DFT results

## ZrSnSi2O8 [P1]
MS2 results
remark: doubtful: it includes the strain energy of another functional's geometry
energy relative to the composition-weighted average of SnSiO4 and ZrSiO4 in their P21 forms: 34.38 meV atom⁻¹